Simulation summary

amorphous InGaO_x (In/Ga = 3/1), O atom (neighbours In at 2.12 Å (which has 6 O), In at 2.17 Å (5 O), In at 2.26 Å (6 O), In at 2.27 Å (5 O); 2.76 Å from the defect) at an O vacancy (charge +2; the missing O was bonded to 2 In and 1 Ga; nearest metals In at 2.4 Å, In at 2.5 Å, Ga at 3.0 Å, In at 3.2 Å and Ga at 3.4 Å), broadening = 1 eV, energy calibrated to expt. ZnO peak by LAK with a full core hole on r2SCAN geometries (remark: such values missed their lab check; a learned potential made the glass) → oxygen K-edge photoabsorption onset (defined by σ reaching 0.25 Mb) 531.32 eV, centre of gravity of the oxygen K-edge X-ray absorption spectrum over 528–548 eV 538.22 eV, O K-edge XAS peak position (1st of 2 peaks) 533.0 eV, O K-edge photoabsorption peak location (no. 2 of 2) 539.4 eV
Si(OSiH3)(CH3)2–OSiH3 + H3O⁺(aq) (Si–O acid hydrolysis, low-k OSG cluster model), 3 added explicit waters, c(etchant) = 1 mol/L, along the associative path by r2SCAN-D4/SMD//B3LYP-D4 (remark: this method missed its lab check; probably too high, as the hydronium must stay beside the bond) → reactant-complex free energy at 25 °C, referenced to the free reactants 30.6 kJ mol⁻¹, Gibbs energy of activation for TS1 measured from the separated reactants (Si-O formation and H transfer, 25 °C) 90.4 kJ mol⁻¹, G(adduct intermediate) − G(separated reactants) at 25 °C 86.7 kJ mol⁻¹, Gibbs energy ΔG of the post-reactive complex relative to the reactants at infinite separation (25 °C) 47.9 kJ mol⁻¹
Pca2₁ ZrO2 with 3.12% Mg on cation sites, compensated by vacancies on 1.56% of O sites, (111) film with εxx = εyy = +2% in the film plane, one Zr31MgO63 SQS supercell, homogeneous reversal, former spacer layers carrying the polarization afterwards and former polar layers acting as spacers by r2SCAN+rVV10 → mean anion displacement relative to the cations 0.491 Å, anion effective charge Z_eff averaged over its displacement -1.96 e
gas-phase reaction MoH2(EtCp)2 → MoH(EtCp)2 + H by r2SCAN+rVV10//PBE0-D3(BJ) (remark: not checked against measurements) → ΔH_298K of reaction 275.5 kJ mol⁻¹
[GeF4(H2O)2](aq), octahedral, S = 0 by B3LYP-D4/C-PCM with no outer waters → harmonic frequency of the highest-energy normal mode 3771 cm^-1
isolated neutral Mg–Ag atom pair, lowest electronic state found, head-on collision, vs. center-of-mass energy by scalar-relativistic ωB97M-V (remark: not checked against measurements) → distance of closest approach r0 at E = 1000 eV 0.514 Å, distance of closest approach r0 at E = 3000 eV 0.3438 Å
aqueous [Ag(H2O)4]⁺ ion, tetrahedral geometry, singlet state by ωB97M-V/SMD//B3LYP-D4 with 12 explicit outer waters → total charge on the outer waters from IAO population analysis 0.33 e
NiAs-type ScTe by RPBE + Boltzmann transport with electron-phonon scattering (remark: the same calculation in r2SCAN missed its lab check on Hall coefficients for a constant mean free path; without dispersion, so weakly bound layers or chains may lie too far apart; so anisotropic that a polycrystal's value can lie far from the mean) → ordinary low-field Hall coefficient RH for B ∥ a at 295 K (negative for electrons) -1.55 ×10⁻¹⁰ m³/C, ordinary part of the weak-field Hall coefficient at 295 K for H//c (RH < 0 if electron-like) 7.16 ×10⁻¹⁰ m³/C, low-field ordinary Hall constant at 295 K, averaged over field directions (positive if hole-like) 1.35 ×10⁻¹⁰ m³/C, phonon-limited Hall mobility at 295 K from direction-averaged transport coefficients 2.5 cm²/(V s)
a free-standing (01-12) film of 8 cation layers cut from α (corundum, R-3c) Ga2O3, indexed on a 5.0 × 5.0 × 13.4 Å cell, with 1 H2O taken up on each face per 27 Å² cell by one-shot HSE06 on r2SCAN+rVV10 orbitals and geometries (remark: not checked against measurements) → energy relative to the bulk β (C2/m) phase and free H2O at 0 K 203.2 meV per cation, energy of the crystal that it was cut from relative to the bulk β (C2/m) phase 72.4 meV per cation
Co(CH2CHCH)* → Co* + CH2CHCH* step on silicon-terminated CoSi2(111) by optB88-vdW//rev-vdW-DF2 (remark: the same calculation in rev-vdW-DF2 missed its lab check; the barrier may be too low, as DFT didn't follow the whole path) → reaction barrier measured from the adsorbed reactant 0.65 eV
the aqueous cleavage of the Ge-Si bond of GeH3-SiH3 (a cluster model of SiGe) by OH⁻, 3 further explicit waters, etchant at 1 mol/L, direct path with no adduct by ωB97M-V/C-PCM//B3LYP-D4 (remark: this method missed its lab check; the change with temperature is unreliable; ωB97M-V's barriers for Ge and SiGe are far above those from measured etch rates) → lg(k/s⁻¹) per bond from Eyring theory at 80 °C and c(etchant) = 1 mol/L -4.5
Cu atom dissolved interstitially in amorphous MgAl2O4, 0 charge state, average over supercells by r2SCAN (remark: a learned potential made the glass) → Bader net charge qB of Cu at the initial site of the migration path 0.06 e, M_tot at the migration IS 1 Bohr magnetons, Cu nearest-neighbor distance before migration 2.02 Å, network deformation energy of the glass in the initial configuration of the diffusion hop 0.93 eV
α-quartz SiO2 in P3221, interstitial F, in its lowest form at each charge by HSE06 (remark: not checked against measurements) → relaxation volume at charge -1, Fermi level at the top of the valence band 29.5 Å^3, defect relaxation volume in charge state -1 at EF = E_CBM 12.7 Å^3, linear strain dependence of the formation energy under in-plane biaxial tension on (001), defect charge -1, Fermi level pinned at the valence band edge -112 meV/%, strain derivative of the defect formation energy for uniaxial stress along [100] (tensile strain positive), charge state -1, EF at the VBM, minimum over defect orientations -102 meV/%, max. dE_f/dε over orientations (uniaxial stress ∥ [100], tensile ε > 0, q = -1, EF = E_VBM) -25 meV/%
cleavage of the Si–O bond by aqueous HF2⁻ in the Si(OSiH3)(OH)2-OSiH3 cluster model of SiO2, 3 added explicit waters, c(etchant) = 1 mol/L, along the associative path by ωB97M-V/SMD//B3LYP-D4 (remark: this method missed its lab check; the change with temperature is unreliable) → Gibbs free energy barrier at 80 °C (largest rise from the reactants or any preceding minimum) 58.6 kJ mol⁻¹, lg(k/s⁻¹) per bond from Eyring theory at 80 °C and c(etchant) = 1 mol/L 4.2
Si(OH)3-N(SiH3)2 + 2 HF reaction in water (Si–N cleavage, silicon nitride cluster model), associative reaction path, 1 M etchant as a preformed complex, 3 added explicit waters by r2SCAN-D4/SMD//B3LYP-D4 (remark: this method missed its lab check; the change with temperature is unreliable; ωB97M-V's Si-N barriers are far below those from measured etch rates) → log10 of the Eyring rate constant per bond (s⁻¹) at 80 °C and 1 M preassociated etchant 2.1
interstitial H in amorphous In-Ga-Zn oxide (In:Ga:Zn = 3:1:1), 168-atom sample no. 2, Fermi level at the conduction band minimum, against ½H2 by DD-PBE0 (remark: a learned potential made the glass; not checked against measurements) → ΔEf of the most stable configuration among the sites, q = +1 -1.02 eV, energy of formation at the most favourable site (charge -1, only the hydride included at -1) 0.67 eV, most-stable-site formation energy (charge -1, OH plus two adjacent trapped electrons) 0.18 eV